Computed values

Formula & Symmetry & Case & Method & Remark & Substitution energy [eV] \\
\hline
hexagonal ordered Ge$_{1.5}$Si$_{1.5}$N$_{4}$ & P$\bar{6}$, No. 174 & S$_{\mathrm{N}}$ defect (next to 3 Ge), 1 in every 16 substituted & SevenNet-0+D3(BJ) (machine-learned potential) & - & 1.51 \\
monoclinic ZrO$_{2}$ & P2$_{1}$/c, No. 14 & Y$_{\mathrm{Zr}}$ defect, 1 in every 8 substituted & SCAN & doubtful: it includes the strain energy of another functional's geometry & 2.64 \\